Calculations on Ta₂WMoP₄ (space group Pm, #6) with PET-OMat-S (machine-learned potential) yield a G_VRH of 88.97 GPa, a polycrystalline Young's modulus (Hill) of 228.5 GPa, a Poisson's ratio (Hill) of 0.284, a longitudinal acoustic velocity (polycrystalline average) of 5.357 km/s, a vt (polycrystal) of 2.942 km/s and a Debye temperature derived from elastic moduli of 392.0 K.